Computed values

formula  system  functional  remark  result
gaseous SiMeI  name: iodo(methyl)silicon  G0W0@ωB97X-D3(BJ)//ωB97X-D3(BJ)  not checked against measurements  IE of occupied level 6, numbered from the top with degenerate levels merged 21.2 eV; IE of occupied level 7, numbered from the top with degenerate levels merged 22.8 eV
gaseous ClO3F  name: fluorotrioxochlorine  G0W0@ωB97X-D3(BJ)//ωB97X-D3(BJ)  not checked against measurements  IE of occupied level 6, numbered from the top with degenerate levels merged 20.2 eV; IE of occupied level 7, numbered from the top with degenerate levels merged 21.6 eV; IE of occupied level 8, numbered from the top with degenerate levels merged 24.3 eV; IE of occupied level 9, numbered from the top with degenerate levels merged 35.3 eV; IE of occupied level 10, numbered from the top with degenerate levels merged 38.4 eV
gaseous SiH3(NCO)  name: (isocyanato)silane  G0W0@ωB97X-D3(BJ)//ωB97X-D3(BJ)  not checked against measurements  IE of occupied level 6, numbered from the top with degenerate levels merged 20.8 eV; IE of occupied level 7, numbered from the top with degenerate levels merged 29.3 eV; IE of occupied level 8, numbered from the top with degenerate levels merged 34.0 eV